DFT results

| Formula | Symmetry | Functional | Result | experiment |
|---|---|---|---|---|
| Zr6NiTe2 | P-62m | r2SCAN | ⟨q<sub>Bader</sub>⟩(Zr) 0.92 e; ⟨q<sub>Bader</sub>⟩(Ni) -2.07 e; ⟨q<sub>Bader</sub>⟩(Te) -1.73 e | - |
| Sc-Ti-Cu compound ScTiCu | P4/nmm, tetragonal | r2SCAN | minimum Ti–Cu interatomic distance 2.63 Å; minimum Sc–Cu interatomic distance 2.84 Å | - |
| Hf-Nb-Ag compound HfNbAg | P4/nmm, tetragonal | r2SCAN | unscreened plasma energy of the conduction electrons 4.90 eV; smallest principal value of unscreened ħω_p 3.71 eV; lowest plasmon energy ħω_pl 11.45 eV; solar-weighted absorptance of an optically thick sample 42 %; luminous transmittance of a 10 nm thick film 17 %; width of the hyperbolic region 0.00 eV | - |
| MgRuP | Pnma | r2SCAN | minimum Ru–P interatomic distance 2.34 Å; minimum Mg–P interatomic distance 2.69 Å | - |
| Hf-Ni-Zn compound Hf<sub>2</sub>Ni<sub>9</sub>Zn | P4/mmm, tetragonal | r2SCAN | cell volume per atom 12.1 A^3/atom | - |
| (NH4)2Ni(SO4)2·6H2O | P21/c | r²SCAN+U+rVV10 | convex hull distance ΔE<sub>hull</sub> 0.0 meV/atom; ρ<sub>calc</sub> 2.01 g cm⁻³ | density 1920 kg/m³ (293 K) |
| NaCu<sub>4</sub>O(PO<sub>4</sub>)<sub>2</sub>Cl | P2<sub>1</sub>/c, monoclinic | r²SCAN+U | average Bader volume of Na 8.3 Å3; average Bader volume of Cu 10.2 Å3; average Bader volume of P 2.9 Å3; average Bader volume of O 14.0 Å3; average Bader volume of Cl 28.4 Å3 | - |
| zirconium vanadium gallium carbide Zr<sub>2</sub>V<sub>4</sub>Ga<sub>3</sub>C<sub>3</sub> | C2/c, monoclinic | r2SCAN | principal EFG component V<sub>zz</sub> at the Zr site -1.72 ×10²¹ V/m²; quadrupole asymmetry parameter for zirconium 0.45; modulus of the zirconium nuclear quadrupole coupling e²Qq/h 7.32 MHz; highest ν<sub>NQR</sub>(Zr) 2.12 MHz | - |
| Y<sub>3</sub>AgSiS<sub>7</sub> | P6<sub>3</sub>, hexagonal | r2SCAN | average Bader volume of Ag 17.1 Å3; average Bader volume of Y 14.7 Å3; average Bader volume of Si 5.3 Å3; average Bader volume of S 25.9 Å3 | - |
| Ba-Ag compound BaAg<sub>12</sub> | I4/mmm, tetragonal | r2SCAN | ω<sub>p</sub> 4.90 eV; root mean square (RMS) electron velocity on the Fermi surface 8.33 ×10⁵ m/s; λ × ρ<sub>0</sub> 18.0 ×10⁻¹⁶ Ω m²; smallest principal plasma frequency 4.56 eV; largest intraband plasma frequency 5.07 eV; best-axis ρλ 17.4 ×10⁻¹⁶ Ω m² | - |
| Ni-Rh-Zn-Al compound NiRhZnAl | F-43m, cubic | r2SCAN | colour parameter L* 77; CIELAB red-green coordinate a* 0.00; b* 4; chroma (C*<sub>ab</sub>) 4 | - |
| chromium cobalt silicide CrCoSi | Pnma, orthorhombic | r2SCAN | minimum Co–Si interatomic distance 2.24 Å; minimum Cr–Si interatomic distance 2.53 Å | - |